First-principles data

| Crystal | Space group | System | measured | Method | Result |
|---|---|---|---|---|---|
| MgO | F-43m | - | MgO (rock-salt, Fm-3m): band gap = 7.8 eV (approximate) | r2SCAN | calculated minimum direct band gap 4.347 eV |
| SnNiCu2O4 | P2/m | - | - | PBEsol+U | maximum site-projected spin moment 1.782 Bohr magnetons |
| SnCsFBr2 | P2_1/m | under 1.5 GPa pressure | - | HSE06 | calculated minimum direct band gap 3.649 eV |
| NiPdCaP2 | I-4m2 | - | - | PET-OMat-S (machine-learned potential) | stiffness matrix element C44 61.51 GPa; Poisson's ratio (Voigt–Reuss–Hill average) 0.309; polycrystalline longitudinal sound velocity 5.624 km s⁻¹; polycrystalline shear wave velocity 2.959 km s⁻¹; elastic-constant Debye temperature T_D 393.2 K |